First-principles data

[PBEsol on r2SCAN geometries] Nb atom occupying an Ta site in amorphous TaN, averaged over sites (remark: not checked against measurements; a learned potential made the glass): substitution energy relative to bulk Nb and bulk Ta = -0.08 eV
[HSE06 ΔSCF on r2SCAN+rVV10 geometries] clean β-Si3N4(0001) slab, C atom (bonded to 3 H, and to Si of the surface) of intact adsorbed InMe3, surface coverage 0.67 nm⁻² (remark: not checked against measurements; the surface is metastable, as it has a lower form; partly dissociated, with a bond stretched by over 18%; at best metastable, as a reacted form is lower): C 1s core-level shift relative to C bonded to 3 H and In in gas-phase InMe3 = 0.32 eV
[vdW-DF2] H2S adsorbed on Ru(0001), with a quarter layer of O in hcp hollows (2×2), coverage 0.99 per nm², intact (remark: not checked against measurements): ΔE_ads (negative means binding) = -0.88 eV
[r2SCAN ΔSCF on r2SCAN+rVV10 geometries] clean CoSi2(111) with the surface stacking sequence Si/Co/Si, I atom (bonded to Co and Si of the surface; one of 2 alike) of reacted SiH2I2 (split into SiH2 (on Co and Si) and 2 × I (on Co and Si)), surface coverage 0.91 nm⁻² (remark: its lab check passed, but had no case like this; other products may be lower): I 3d5/2 core-level binding energy relative to EF (calibrated against one experimental peak) = 619.39 eV
[HSE06] F on O's site in amorphous InGaZnO4, at an O site originally bonded to Ga at 1.88 Å, Zn at 2.06 Å, Ga at 2.15 Å, In at 2.18 Å, Fermi level at the conduction band minimum, against ½F2 and ½O2 (remark: a learned potential made the glass; not checked against measurements; one site in one model; may include the glass's own relaxation; in a larger cell the conduction band may take its electrons): energy of formation for charge state -1 = 0.76 eV
[DLPNO-CCSD(T)/CBS//B3LYP-D4 plus ωB97M-V/SMD solvation] the aqueous cleavage of the Si-O bond of Si(OH)F2-OSiH3 (a cluster model of SiO2) by water (helped by HF), 3 further explicit waters, etchant at 1 mol/L, associative path (remark: this method missed its lab check): G(reactant complex) − G(separated reactants) at 25 °C = 24.0 kJ/mol, Gibbs energy of activation Δ‡G for TS1 measured from the isolated reactants (formation of the Si-O bond, 25 °C) = 47.7 kJ/mol, relative free energy ΔG of the adduct IM1 at 25 °C (separated reactants taken as zero) = 35.9 kJ/mol, ΔG‡ of TS2 (3 H transfers) measured from the separated reactants at 25 °C = 65.1 kJ/mol, G_rel of intermediate 2 (adduct, 25 °C, reference: reactants at infinite separation) = 52.7 kJ/mol, G(TS3, H transfer) − G(isolated reactants) at 25 °C = 63.5 kJ/mol
[r2SCAN+rVV10] vacuum-separated Hf0.5Zr0.5O2 (100) slab containing 6 cation planes and constructed from the non-centrosymmetric orthorhombic structure (space group Pca2_1), polarization along the c axis, alternating Hf/Zr layers, coverage of 1 HCl per 26 Å² on each surface (remark: not checked against measurements): mean bond length of oxygen with 4 cation neighbours on the negatively polarised face = 2.18 Å, mean QTAIM charge of O coordinated by 4 cations at the negative-polarization surface = -1.34 e, avg. OH–cation bond length (CN 2, negative polar face) = 2.13 Å, average net Bader charge of 2-fold cation-coordinated OH at the negative polar surface = -0.68 e
[HSE06 on r2SCAN geometries] amorphous In-Ga oxide (In:Ga = 1:1), O atom (bonded to 3 Ga; 2.66 Å from the defect) at an O vacancy holding one H (charge -1; as H on metal; the missing O was bonded to 2 In and 1 Ga; nearest metals In at 1.8 Å, In at 2.1 Å, Ga at 2.1 Å, In at 3.7 Å and Ga at 3.7 Å) (remark: such values missed their lab check; a learned potential made the glass; metals trap two of the electrons, and in HSE06 such forms are almost never as stable as charge +1): ¹⁷O QCC (C_Q) = 6.31 MHz
[rev-vdW-DF2 on r2SCAN+rVV10 geometries] single O2 molecule on a free-standing nanoporous h-BN monolayer (one N and its three nearest neighbours removed, 6 pore-edge atoms substituted by O), at the transition state for permeation: total magnetic moment = 2 Bohr magnetons
[r2SCAN+rVV10] copper cluster containing 5 atoms, supported on aluminum(111), unreacted with the surface (remark: this method missed its lab check): energy of the heaped or upright form less the flat-lying form = 0.86 eV
[CCSD(T)//ωB97X-D3(BJ)] gas-phase dissociative ionization e⁻ + HfCpCl → HfCl + Cp⁺ + 2 e⁻ (remark: not checked against measurements; a ground state's spin is unsure): thermochemical reaction threshold ΔE(0 K) = 12.97 eV
[r2SCAN+rVV10 on rescaled r2SCAN geometries] cobalt monosilicide (P213, No. 198), interstitial fluorine atom (F(i)), at 1 bar F2, assuming no compound formation (remark: not checked against measurements): log₁₀ solubility of F (F/host atomic ratio) at 100 °C = -43.0, log₁₀ solubility of F (F/host atomic ratio) at 400 °C = -25.7, log₁₀ solubility of F (F/host atomic ratio) at 800 °C = -17.7
[r2SCAN-D4//ωB97X-D3(BJ)] Ga(CH3)3 + Al(CH3)2Cl → Ga(CH3)2Cl + Al(CH3)3 (gas-phase ligand exchange) (remark: not checked against measurements): ΔrH(298 K) = 21.4 kJ/mol
[HSE06] an O vacancy in a stack of amorphous ZrO2 between Pt(111) electrodes, 7.7 Å from the electrode's outer plane at interface 1, in the amorphous ZrO2, at a site bonded to 4 Zr, 9.9×10¹³ per cm² (remark: one site in one model; the defect moves or rebonds away from this site; includes another atom's leaving its site; includes a wider rearrangement of the stack; a lone defect's would differ; run without spin; not checked against measurements): E_form (EF = electrode Fermi level, μ referenced to molecular O2) = 1.81 eV, energy cost of moving oxygen from this site to an interstitial site deep in the electrode (negative when favourable) = 2.70 eV, segregation energy of this site's O to the nearer interface (negative = segregation favored) = 0.42 eV
[rev-vdW-DF2] solid Zr(C5H5)2(CH6B)2 (CH6B has SMILES [BH3-]C), molecular crystal, space group Pna21, 4 formula units per primitive cell: dens. = 1.434 g/cm³, shortest cell axis length = 9.245 Å, middle lattice constant = 9.263 Å, maximum lattice parameter, max(a, b, c) = 15.099 Å
[HSE06 on r2SCAN geometries] amorphous 10:1:1 indium-gallium-zinc oxide, O atom (bonded to 2 In, 1 Ga and 1 Zn; 3.63 Å from the defect) at an O vacancy holding two H (charge +2; as one H on metal and a hydroxyl; the missing O was bonded to 2 In, 1 Ga and 1 Zn; nearest metals In at 2.1 Å, Zn at 2.2 Å, In at 2.2 Å, Ga at 2.4 Å and Ga at 3.7 Å) (remark: such values missed their lab check; a learned potential made the glass): ¹⁷O QCC (C_Q) = 3.07 MHz
[PBE0-D3(BJ)//ωB97X-D3(BJ)] gas-phase dissociative electron attachment e⁻ + Ge(tBu)Cl3 → GeCl3 + tBu⁻ (remark: not checked against measurements): thermochemical reaction threshold ΔE(0 K) = 3.19 eV
[LAK on r2SCAN geometries] a-GaZnO (Ga:Zn = 2:1), Ga atom (neighbours O at 1.81, 1.87, 1.99 and 2.02 Å; nearest metal Ga at 3.05 Å; 1.84 Å from the defect) at an O vacancy (charge +1; the missing O was bonded to 3 Ga; nearest metals Ga at 1.8 Å, Ga at 1.8 Å, Ga at 2.6 Å, Ga at 3.5 Å and Ga at 3.5 Å) (remark: not checked against measurements; a learned potential made the glass; the isotropic part lacks core polarization; this form is never the stable one in HSE06): ⁶⁹Ga isotropic HFC constant = 217 MHz, ⁶⁹Ga hyperfine tensor eigenvalue closest to zero = 199 MHz, principal ⁶⁹Ga hyperfine coupling constant of intermediate magnitude = 202 MHz, largest-magnitude ⁶⁹Ga A-tensor principal component = 249 MHz
[CCSD(T)//ωB97X-D3(BJ)] gas-phase DEA reaction IrH2Cl + e⁻ → IrH2 + Cl⁻ (remark: not checked against measurements): thermochemical reaction threshold ΔE(0 K) = -0.14 eV
[r2SCAN+rVV10] cerium-doped Hf0.5Zr0.5O2, monoclinic P21/c polymorph, 3.12% cation-site doping, cell and ions relaxed to zero stress, single Zr16Hf15CeO64 SQS cell (remark: not checked against measurements): isotropic aggregate bulk modulus, (KV + KR)/2 = 173 GPa, modulus of rigidity (Hill average) = 96 GPa
[r2SCAN] an O vacancy near the interface of amorphous Al2O3 on amorphous In3GaZn2O8, 0.4 Å into the amorphous Al2O3 from interface 2, total charge +1, reaction: H in the O vacancy → the vacancy + H on a nearby anion (remark: one path at one site in one model; the products have a lower arrangement; only H's modes are counted; not checked against measurements): zero-point energy contribution to the forward reaction barrier for hydrogen (¹H) = -0.082 eV, zero-point energy correction to the forward activation energy, with deuterium = -0.058 eV, ZPE(transition state) − ZPE(final state) for hydrogen = -0.171 eV, ΔZPE of the reverse barrier with deuterium = -0.121 eV, ΔE_ZPE (reaction, H) = 0.089 eV, ZPE correction to ΔE_rxn with D in place of H = 0.063 eV
[optB88-vdW//rev-vdW-DF2] HCOOH* dissociation to CHOH* + O* on O/Mo(110) with an initial coverage of 10.7 O atoms/nm², supercell area of 1.12 nm² (remark: not checked against measurements; the layer rearranges into a lower form than its reference; the layer has a lower arrangement that the search missed): reaction energy E_rxn, non-interacting separate adsorbates = -0.91 eV
[r2SCAN+rVV10] clean, 2×1-reconstructed (001) face of silicon, band of the rock of SiH3 bonded to Si (2 modes per cell) at the reacting site after the step Si2H6(g) → Si2H5* + H* (at neighbouring atoms of two dimers in one row (bare Si and bare Ge)), 2.4 nm² surface cell (remark: the product may have lower forms): harmonic vibrational frequency (intensity-weighted average) = 494 cm⁻¹, vibrational wavenumber in the harmonic approximation with hydrogen exchanged for deuterium = 372 cm⁻¹
[harmonic transition-state theory on r2SCAN+rVV10//rev-vdW-DF2] the reaction CH2CN* → CHCN* + H* on Co(0001) (remark: the same calculation in rev-vdW-DF2 missed its lab check on barriers): log10 of the forward rate constant in s⁻¹ at 200 °C = 4.2, log10 of the forward rate constant in s⁻¹ at 300 °C = 5.8, log10 of the forward rate constant in s⁻¹ at 400 °C = 6.8, log10 kb (s⁻¹ per site, unit coverages) at 300 °C = 5.0
[rev-vdW-DF2 on r2SCAN+rVV10 geometries] GeO2 (amorphous), reaction Ge-O + H2O → Ge-OH + H-O of one molecule with one Ge-O bond, site selected as typical, Ge–O distance 1.76 Å, first shell of 4 O for the attacked Ge and 2 Ge for the leaving O, Ge–O–Ge = 126° (remark: not checked against measurements; a learned potential made the glass; other bonds change too): energy of the unreacted molecule adjacent to the bond vs. the isolated molecule and guest-free glass = -0.61 eV
[r2SCAN] polar orthorhombic ZrO2 (space group 29) with a cation-site Sn fraction of 3.12%, cell and ions relaxed to zero stress, single Zr31SnO64 SQS cell: εr^S (static, mean) = 25.9, low-frequency dielectric constant along [100], the long axis, at constant strain = 21.5, clamped static relative permittivity along b = 27.9, static dielectric constant along the polar c axis at fixed strain = 28.2
[PBEsol on HSE06 geometries] model structure 4 for the SiO2-on-Si(001) system, model's 12 Si atoms bonded to three O and one Si in the Si in a stack (remark: atoms' shifts narrowly missed their lab check; one small model of the interface; the frozen core made Si's shifts 12% too large in test molecules): avg. initial-state Si 2p CLS vs. mean BE of interior Si = 1.15 eV, minimum initial-state ΔBE(Si 2p) vs. mean line in the Si interior = 0.99 eV, max initial-state ΔEB(Si 2p) relative to the mean EB inside the Si = 1.30 eV
[LDA] rutile-structured TiO2 with 1 gallium substituted for titanium and 1 interstitially incorporated hydrogen per 8 formula units, lowest-energy configuration found, relaxed to zero stress, space group P1, parent rutile axes with a ≤ b (remark: not checked against measurements; undoped rutile TiO2 comes out much too soft; includes local shifts around the defects): mean Ti polar displacement along the a axis = 0.032 Å, polar displacement parallel to b averaged over titanium sites = 0.015 Å, polar displacement parallel to c averaged over titanium sites = 0.049 Å, point-charge polarization with formal ionic charges = 9.7 μC cm⁻²
[r2SCAN] amorphous 3:2:1 indium-gallium-zinc oxide, O atom (of a hydroxyl; neighbours In at 2.15 Å (which has 6 O), In at 2.19 Å (5 O), Zn at 2.42 Å (5 O); H at 0.985 Å; 0.98 Å from the defect) at interstitial H (charge +1; as a hydroxyl; nearest metals In at 2.4 Å, In at 2.6 Å, Ga at 2.6 Å, Ga at 2.6 Å and Zn at 2.7 Å) (remark: not checked against measurements; a learned potential made the glass; without the cell's charged background, about 0.2 eV higher per unit of positive charge; with the core hole its sign may differ): initial-state ΔBE(O 1s) vs. the O mean in the defect-free film = 0.54 eV, initial-state O 1s core-level binding energy shift relative to the same atom in the defect-free structure = 0.82 eV
[PBEsol] single Co adatom on a pseudomorphic Co monolayer on Cu(100) (remark: not checked against measurements; the added element's arrangement is assumed): lowest hopping diffusion barrier = 0.841 eV, activation energy for adatom exchange with a surface atom = 0.477 eV
[r2SCAN] monoclinic zirconia (P21/c, No. 14), nitrogen atom occupying an oxygen lattice site (NO), ground-state structure at each charge state q (remark: not checked against measurements): relaxation volume in charge state -1 with the Fermi level at the valence band maximum = 3.4 Å³, defect relaxation volume in charge state -1 at EF = E_CBM = 3.3 Å³, change in formation energy per unit tensile biaxial strain in the (001) plane for charge state -1 with the Fermi level at the valence band maximum = -60 meV/%, strain derivative of the defect formation energy under uniaxial tension along [100], charge state -1, Fermi level at the VBM = -57 meV/%
[r2SCAN on r2SCAN+rVV10 geometries] clean AlN(10-10), Ti atom (bonded to 4 Cl, and to 2 N of the surface) of intact adsorbed TiCl4, surface coverage 1.08 nm⁻² (remark: partly dissociated, with a bond stretched by over 18%): ground-state QTAIM charge of Ti = 1.99 e